First-principles data

| compound | case | method | remark | result |
|---|---|---|---|---|
| thermal ALD of TiSi2 on Si-terminated C54-TiSi2(111) from TiCl4, then SiH2I2 | doses: 10 Pa for 2 s then 100 Pa for 10 s, with 5 s purges | a mean-field microkinetic model on r²SCAN+rVV10//rev-vdW-DF2 (worse than guessing on published processes) | this model missed its lab check; saturation is unsure, as dense layers rebuild the surface; no growth of TiSi2; that may be false, as this functional puts deposition too far uphill | net GPC (Si, 100 °C) 0.00 atoms/nm²; net GPC (Ti, 100 °C) 0.00 atoms/nm²; net GPC (Si, 200 °C) 0.00 atoms/nm²; net GPC (Ti, 200 °C) 0.00 atoms/nm²; net GPC (Si, 300 °C) 0.00 atoms/nm²; net GPC (Ti, 300 °C) 0.00 atoms/nm² |
| thermal ALD of WSi2 on Si-terminated tetragonal WSi2(112) from W(C6H6)2, then Si3H8 | doses: 10 Pa for 2 s then 100 Pa for 10 s, with 5 s purges | a mean-field microkinetic model on r²SCAN+rVV10//rev-vdW-DF2 (worse than guessing on published processes) | this model missed its lab check; the model has no sink for the precursor's carbon, so any that stays limits growth; saturation is unsure, as dense layers rebuild the surface; no growth of WSi2, with solid SiC favoured; that may be false, as this functional puts deposition too far uphill | net GPC (Si, 300 °C) 0.00 atoms/nm²; net GPC (W, 300 °C) 0.00 atoms/nm²; net GPC (Si, 400 °C) 0.00 atoms/nm²; net GPC (W, 400 °C) 0.00 atoms/nm² |
| thermal ALD of TaSi2 on Si-terminated TaSi2(10-12) using Ta(N(CH3)2)5 followed by SiCl4 and then H2 | doses: 10 Pa for 2 s then 100 Pa for 10 s then 100 Pa for 10 s, with 5 s purges | a mean-field microkinetic model on optB88-vdW//rev-vdW-DF2 (worse than guessing on published processes) | this model missed its lab check; the model has no sink for the precursor's carbon, so any that stays limits growth; saturation is unsure, as dense layers rebuild the surface; no growth of TaSi2, with solid TaC favoured; that may be false, as this functional puts deposition too far uphill; not yet steady | net GPC (Si, 400 °C) -0.15 atoms/nm²; net GPC (Ta, 400 °C) -0.074 atoms/nm² |
| TiCl4/Si3H8 thermal ALD process for TiSi on Si-terminated TiSi(210) (b < c < a setting) | doses: 10 Pa for 2 s then 100 Pa for 10 s, with 5 s purges | a mean-field microkinetic model on optB88-vdW//rev-vdW-DF2 (worse than guessing on published processes) | this model missed its lab check; some by-products' volatility is assumed; self-limited growth, off the film's composition | net GPC (Si, 400 °C) 0.43 atoms/nm²; net GPC (Ti, 400 °C) 0.22 atoms/nm² |